Calculated properties

When Fr₃As [P6₃/mmc, no. 194] is calculated with PBEsol (remark: doubtful: the average over energy may be far from the value at the Fermi level itself, and can even change the other way), the density of states within about 0.4 eV of the Fermi energy is 0.676 states/eV per atom.
When BiGa₃Pt₄Sr₂ [C222, no. 21] is calculated with HSE06, the density of states within about 0.4 eV of the Fermi energy is 0.355 states/eV per atom.
We ran LDA on Al₁₀Co₄TiTa [C2/m, no. 12] and found that its density of states within about 0.4 eV of the Fermi energy is 0.644 states/eV per atom.
We ran PBEsol on Ir₂Ta₂La [I4/mmm, no. 139] and found that its density of states within about 0.4 eV of the Fermi energy is 0.616 states/eV per atom.
When a neutral Ag monovacancy (site 5 of 7) in Al₃Ag₇ [P1, no. 1] (30 atoms/cell) is calculated with PBEsol, the density of states within about 0.4 eV of the Fermi energy is 0.286 states/eV per atom.
We ran WC on a substitutional Au impurity at the Ag site in ZnCuAgGeTe₄ [I4̄, no. 82] (1 out of 4) and found that its density of states within about 0.4 eV of the Fermi energy is 0.208 states/eV per atom.
We ran HSE12s on a neutral Sn monovacancy (site 2 of 2) in a sheet of Sn₂NbHfS₈ (36 atoms/cell) and found that its density of states within about 0.4 eV of the Fermi energy is 0.230 states/eV per atom.
We ran r2SCAN+rVV10+SOC on a substitutional Ag impurity at the Cu site in CuFe₂Sc₅ [Fmmm, no. 69] (1 out of 4) and found that its density of states within about 0.4 eV of the Fermi energy is 1.066 states/eV per atom.
When ZrTi6Ge4 [C2/m] is calculated with PBEsol, the density of states within about 0.4 eV of the Fermi energy is 0.945 states/eV per atom.
We ran LDA on In substituting for Al in Ca2MgAl3 [R-3m] (1 in 24) and found that its density of states within about 0.4 eV of the Fermi energy is 0.542 states/eV per atom.
When a neutral Ti monovacancy (site 1 of 2) in Ti₃Nb₂C₅ [R3̄m, no. 166] (40 atoms/cell) is calculated with PBEsol (remark: doubtful: the cell's symmetry or starting geometry may have kept it from a lower structure), the density of states within about 0.4 eV of the Fermi energy is 0.291 states/eV per atom.
We ran mTASK on a substitutional Hf impurity at the Zr site (site 1 of 2) in Zr₃N₂ [C2/m, no. 12] (1 out of 21) and found that its density of states within about 0.4 eV of the Fermi energy is 0.379 states/eV per atom.
When a substitutional Co impurity at the Ni site (4-fold site) in Sn₄Ni₃IrSr₂ [P4̄m2, no. 115] (1 out of 12) is calculated with r2SCAN+rVV10, the density of states within about 0.4 eV of the Fermi energy is 0.559 states/eV per atom.
When Ga substituting for Ge in Ti3Ir2Ge3 [P-62m] (1 in 9) is calculated with PBEsol, the density of states within about 0.4 eV of the Fermi energy is 0.635 states/eV per atom.
When Ni₂IrGe [P4/mmm, no. 123] is calculated with r2SCAN+SOC, the density of states within about 0.4 eV of the Fermi energy is 0.775 states/eV per atom.
We ran HSE06 on a neutral S monovacancy (site 7 of 8) in MoNb₂SnS₈ [P3m1, no. 156] (36 atoms/cell) and found that its density of states within about 0.4 eV of the Fermi energy is 0.207 states/eV per atom, its spin polarisation of the electronic states near the Fermi level is -44.27 %, its total magnetization of the cell is 7.642 μB and its maximum spin magnetic moment on a single atom is 0.605 μB.